Simulation summary

crystal & case & method & remark & electronic free energy relative to AbA BcB stacking with 3×10¹³ electrons per cm² [meV per unit cell] \\
\hline
parallel bilayer of WS2 on MoS2 midway between AbA BcB and AbA CaC stacking & stacking listed bottom to top, anions in uppercase, strained to a common in-plane lattice constant, symmetric dual-gate doping, electronic temperature 300 K, fixed atomic positions & r²SCAN+rVV10 & not checked against measurements & 14.19 \\
a bilayer of MoSSe (Se-Mo-S from the bottom) on MoSSe (S-Mo-Se from the bottom) midway between AbA BcB and AbA CaC stacking & sites lettered from the bottom, anions in capitals, doped by two symmetric gates, carriers at 300 K, atoms held fixed & rev-vdW-DF2 & not checked against measurements & 14.99 \\
bilayer of WSSe (S-W-Se from the bottom) on WSSe (Se-W-S from the bottom) midway between AbA BcB and AbA CaC stacking & bottom-up stacking notation, uppercase anions, clamped-ion calculation with symmetric dual-gate doping and 300 K carriers & rev-vdW-DF2 & not checked against measurements & 16.73 \\
a parallel bilayer of H-MoTe2 midway between AbA BcB and AbA CaC stacking & sites lettered from the bottom, anions in capitals, doped by two symmetric gates, carriers at 300 K, atoms held fixed & DFT-LDA & not checked against measurements & 26.10 \\